Simulation summary

We ran DFT-HSE06 on orthorhombic La₃InTe₂ [Immm, no. 71] and found that its theoretical energy band gap is 0.00 eV.

We ran DFT-HSE06 on rhombohedral RhIr(BO₃)₂ [R-3, no. 148] and found that its theoretical energy band gap is 3.01 eV.

We ran DFT-HSE06 on Fe3Pd2Pt [Cmmm] and found that its theoretical energy band gap is 0.00 eV.

When tetragonal AgCd₂AlO₄ [I-42m, no. 121] is calculated with DFT-HSE06, the theoretical energy band gap is 1.36 eV.

When orthorhombic Cs₂ZnS₂ [Ibam, no. 72] is calculated with DFT-HSE06, the theoretical energy band gap is 3.80 eV.

We ran DFT-HSE06 on orthorhombic LaMn₂AmO₆ [Pmc2₁, no. 26] and found that its theoretical energy band gap is 1.44 eV.

When orthorhombic KNaPdTe₂ [Cmc2₁, no. 36] is calculated with r²SCAN+rVV10, the theoretical energy band gap is 0.90 eV.

We ran r²SCAN+rVV10 on monoclinic Sc₂I₃ [C2/m, no. 12] and found that its theoretical energy band gap is 0.50 eV.

When monoclinic C₆H₄BClF₃NO₂ [C2/c, no. 15] is calculated with r²SCAN+rVV10, the theoretical energy band gap is 4.09 eV.

When orthorhombic Sc₃ZnN [Imma, no. 74] is calculated with DFT-r2SCAN, the theoretical energy band gap is 0.00 eV.

We ran DFT-r2SCAN on orthorhombic CuNiCoS₄ [Imma, no. 74] and found that its theoretical energy band gap is 0.00 eV.

We ran DFT-HSE06 on orthorhombic C₂H₂K₂N₈O₅ [Pnna, no. 52] and found that its theoretical energy band gap is 2.50 eV.